Ir(111) with Ru in a quarter of its top layer; r2SCAN+rVV10 (remark: the added element's arrangement is assumed); surface d-band centre of Ir, referenced to the Fermi energy -2.31 eV; surface d-band centre of Ru, referenced to the Fermi energy -1.62 eV